Simulation summary

Crystal & Space group & Method & Formation energy from the elements [eV per atom] \\
\hline
monoclinic K1 Se4 Si1 Y1 & P2_1 & r2SCAN & -1.44 \\